First-principles data

## O interstitial near the amorphous HfO2/monolayer WS2 interface, 0.1 Å into the monolayer WS2 from interface 1, bonded to 1 S at charge 0, bonded to 1 H + 1 Hf at charge -2
TASK results
remark: one site in one model; a metastable level in HSE06; the defect moves or rebonds away from this site; its depth differs with its charge; the same calculation in HSE06 missed its lab check
Fermi level at the -1/-2 charge-state crossover, relative to the monolayer WS2 VBM: 0.11 eV